Computed values

We ran scalar-relativistic Hartree-Fock on a free pair of neutral niobium and indium atoms (lowest electronic state found, head-on collision, by centre-of-mass energy) (remark: not checked against measurements) and found that its r$_{min}$(E = 1000 eV) is 0.699 Å and its r$_{min}$(E = 3000 eV) is 0.4948 Å.
We ran ωB97M-V//ωB97X-D3(BJ) on the gas-phase dissociation 4-MeOC6H4NH2⁻ (in loosely held pieces) → C7H7O (SMILES COc1cc[c]cc1) + NH2⁻ (parent molecule: 4-methoxyaniline) (remark: not checked against measurements; the ion is at best metastable) and found that its energy of dissociation at 0 K is 3.22 eV.
We ran rev-vdW-DF2 on an adlayer of atomic Br on Si-terminated tetragonal WSi2(112) (1.24 nm² cell) (remark: the surface itself rearranges) and found that its Φ at 9.6 adsorbates per nm² is 5.28 eV and its adsorbate Bader charge, averaged over the adlayer, at 9.6 adsorbates/nm² is -0.58 e.
When the reaction O-H* + MoO2Cl2 → O-MoO2Cl* + HCl at a full inhibitor layer of (dimethylamino)trimethylsilane (bound by SiMe3(NMe2) + H* → SiC3H9* + C2H7N; 3.0 per nm²), less one molecule per cell, on hydroxylated m-ZrO$_2$($\bar{1}$11) with 4.5 × 10¹⁴ bridging OH/cm² (1.33 nm² cell) is calculated with optB88-vdW//r2SCAN+rVV10 (remark: not checked against measurements; from a constrained structure, not a true saddle; the products lie above the transition state), the ΔE$_{TS}$ (vs. separated reactants) is -1.87 eV and the E$_{TS}$(inhibited) − E$_{TS}$(uninhibited), each at its best site is -0.01 eV.
When an As substitutional on Sb (As$_{Sb}$) in zinc-blende GaSb [No. 216] is calculated with r2SCAN+rVV10, the Bader charge of the As atom in charge state 0 is -0.71 e.
We ran harmonic transition-state theory on optB88-vdW//rev-vdW-DF2 on the reaction Ru(CH2CHCHCH2)(PhEt)* → Ru(cyclo[C(CHCH3)CHCHCHCHCH])(CH2CHCHCH2)* + H* on Ru(10-11) (PhEt: ethylbenzene) (remark: the same calculation in rev-vdW-DF2 missed its lab check on barriers; a bond is so stretched that an adsorbate may be little more than its pieces; the barrier may be far too high, as the path may not begin at the reactant's lowest pose) and found that its log10 k$_b$ (s⁻¹ per site, unit coverages) at 300 °C is 1.2.
We ran r2SCAN on an In atom (bonded to 6 O; 2.49 Å from the defect) at interstitial H (charge -1; as H on metal; nearest metals Ga at 1.6 Å, In at 2.5 Å, In at 2.8 Å, In at 3.1 Å and Ga at 3.2 Å) in InGaZnO$_4$ (amorphous) (remark: not checked against measurements; a learned potential made the glass; usually not the lowest form at this charge; without the cell's charged background, about 0.2 eV higher per unit of positive charge; with the core hole its sign may differ) and found that its initial-state In 1s core-level shift (CLS) from the mean In binding energy in the defect-free film is 0.29 eV and its initial-state indium 1s core-electron binding energy minus that of the same atom without the defect is -0.11 eV.
When monoclinic Hf$_{0.5}$Zr$_{0.5}$O$_2$, space group P21/c, doped with gallium (6.25% of cation sites) and containing 1.56% compensating oxygen vacancies (clamped to the polar phase's (001) plane at +2% biaxial strain, in its own lowest orientation, one quasi-random Hf15Zr15Ga2O63 cell) is calculated with r2SCAN+rVV10, the effective coordination number of gallium is 5.0, the mean bond length at Ga sites is 1.978 Å, the effective coordination number of hafnium is 6.6, the mean bond length at Hf sites is 2.122 Å, the effective coordination number of zirconium is 6.5 and the mean bond length at Zr sites is 2.129 Å.